* AlCl* → Al* + Cl* on Al-terminated Ni2Al3(10-11): optB88-vdW//rev-vdW-DF2 (remark: the same calculation in rev-vdW-DF2 missed its lab check; the saddle has no imaginary mode on a rigid slab) forward activation barrier from the adsorbed reactant 0.39 eV, saddle-point energy with respect to the gaseous reactant -1.80 eV
* the reaction Al(CH3)3* → Al(CH3)2* + CH3* on Rh(111) precovered with 1.3 acac per nm², 1.57 nm² cell, acac: acetylacetonate: rev-vdW-DF2 (remark: this method missed its lab check on clean surfaces' barriers; the top lies below the separated reactants or products) forward activation barrier from the adsorbed reactant -0.02 eV, saddle-point energy with respect to the gaseous reactant -2.18 eV
* surface step Co(CO)4(ads) → Co(CO)3(ads) + CO(ads) on Co/Si-terminated CoSi(100) with a preadsorbed CO coverage of 3.4 nm⁻², 1.17 nm² surface supercell: optB88-vdW//rev-vdW-DF2 (remark: the same calculation in rev-vdW-DF2 missed its lab check on clean surfaces' barriers; it may split as it lands; only an estimate, as no saddle converged; the top lies below the separated reactants or products) forward activation barrier from the adsorbed reactant -0.07 eV
* Co(CH2CHCH2)(CO)3(ads) → Co(CH2CHCH)(CO)3(ads) + H(ads) on CoSi2(111) (Si termination, Si precoverage 16.1 nm⁻²), 1.49 nm² surface supercell: optB88-vdW//rev-vdW-DF2 (remark: the same calculation in rev-vdW-DF2 missed its lab check on clean surfaces' barriers; the barrier may be too low, as DFT didn't follow the whole path) forward activation barrier from the adsorbed reactant 0.62 eV, saddle-point energy with respect to the gaseous reactant -0.43 eV
* the reaction H2O2* → OOH* + H* on Mo(110) precovered with 2.3 (EtCp) per nm², 1.75 nm² cell: r²SCAN+rVV10//rev-vdW-DF2 (remark: the same calculation in rev-vdW-DF2 missed its lab check on clean surfaces' barriers; an adsorbed state may be short-lived; only an estimate, as no saddle converged; the top lies below the separated reactants or products) forward activation barrier from the adsorbed reactant -0.12 eV
* the reaction AlCpCl2* → AlCl2* + (Cp)* on Al/Co-terminated CoAl(110): rev-vdW-DF2 (remark: this method missed its lab check; an adsorbate's ring lies on the surface, and has nearly left its metal) forward activation barrier from the adsorbed reactant 0.64 eV
* reaction Ru(dmbd)* → Ru(CH3C(CH)C(CH2)CH3)* + H* on Al/Ru-terminated RuAl(110), dmbd: 2,3-dimethylbutadiene: rev-vdW-DF2 (remark: this method missed its lab check; the barrier may be too low, as DFT didn't follow the whole path) forward activation barrier from the adsorbed reactant 0.74 eV
* Ta(HI)(NH)I4* → Ta(NH)I4* + HI* on the N-terminated ε-TaN(10-11) surface: r²SCAN+rVV10//rev-vdW-DF2 (remark: the same calculation in rev-vdW-DF2 missed its lab check; further bonds break past the saddle) forward activation barrier from the adsorbed reactant 0.00 eV
* reaction Ir(C2H4)2(Cp)* → Ir(C2H4)2* + (Cp)* on Ir(111) precovered with 3.7 NH per nm², 1.61 nm² surface supercell: optB88-vdW//rev-vdW-DF2 (remark: the same calculation in rev-vdW-DF2 missed its lab check on clean surfaces' barriers; the layer has a lower arrangement that the search missed; the search may have missed a lower arrangement of the layer; a lower path, on which other bonds change too, may exist; the saddle is mainly another motion than the bond's breaking) forward activation barrier from the adsorbed reactant 1.66 eV, saddle-point energy with respect to the gaseous reactant 0.56 eV
* H2O* dissociating to OH* + H* on Ru(0001) at 1.9 chd/nm², 1.59 nm² cell, chd: 1,3-cyclohexadiene: optB88-vdW//rev-vdW-DF2 (remark: the same calculation in rev-vdW-DF2 missed its lab check on clean surfaces' barriers) forward activation barrier from the adsorbed reactant 0.63 eV, Ea,rev (from separately adsorbed products) 1.22 eV
* elementary step CH3CH* → CH2CH* + H* at the Hf/N-terminated (100) surface of HfN: RPBE//rev-vdW-DF2 forward activation barrier from the adsorbed reactant 0.71 eV
* reaction cyclo[CH2CH2CHCHCHCHCHCH]* → cyclo[CH2CHCHCHCHCHCHCH]* + H* on Al/Cu-terminated η2-CuAl(001) (axes b < c < a): RPBE//rev-vdW-DF2 forward activation barrier from the adsorbed reactant 1.42 eV, saddle-point energy with respect to the gaseous reactant 0.00 eV
* H2* → 2 H* on aluminum/nickel-terminated NiAl(110) precovered with 4.3 N(CH3)2* per square nanometre, 0.94 nm² surface supercell: optB88-vdW//rev-vdW-DF2 (remark: the same calculation in rev-vdW-DF2 missed its lab check on clean surfaces' barriers; the barrier may be far too high, as the path may not begin at the reactant's lowest pose) forward activation barrier from the adsorbed reactant 0.43 eV, Ea,rev (from separately adsorbed products) 1.07 eV, ΔEa,app (covered − clean), with gas-phase reference states 0.07 eV
* dissociation of adsorbed SiCl3I into adsorbed SiCl3 and I on Mo/Si-terminated tetragonal MoSi2(110): RPBE//rev-vdW-DF2 forward activation barrier from the adsorbed reactant 0.28 eV, saddle-point energy with respect to the gaseous reactant -0.48 eV
* the reaction Cu(cyclo[CCHCHCHCH])(P(CH3)3)* → Cu(P(CH3)3)* + cyclo[CCHCHCHCH]* on Al/Cu-terminated θ-CuAl2(101): r²SCAN+rVV10//rev-vdW-DF2 (remark: the same calculation in rev-vdW-DF2 missed its lab check) forward activation barrier from the adsorbed reactant 0.18 eV
* dissociation of Al(acac)(CH3)2* into Al(CH3)2* and acac* (acac = acetylacetonate) at Pt(111), acac: acetylacetonate: rev-vdW-DF2 (remark: this method missed its lab check; a bond is so stretched that an adsorbate may be little more than its pieces; a reactant or product has no intact minimum; further bonds break past the saddle) forward activation barrier from the adsorbed reactant 0.70 eV